Calculated properties

rutile SnO2 [P42/mnm], N on O's site next to N on O's site, charge +1, spin 1/2, about C1 symmetry, nucleus: Sn with 5 O at 2.05 to 2.10 Å and 1 N at 2.17 Å, 2.95 Å from the atom with the most spin
functional: r²SCAN on HSE06 geometries
remark: this charge is never the stable one; the isotropic part lacks core polarization
isotropic ¹¹⁹Sn hyperfine coupling a: -492 MHz
axial ¹¹⁹Sn hyperfine coupling b (A∥ = a + 2b): -23.9 MHz